Simulation summary

* LaHI₂ (P6₃/mmc, no. 194): HSE12s computed band gap 3.88 eV
* RbKO (F4̄3m, no. 216): LAK formation energy -1.18 eV/atom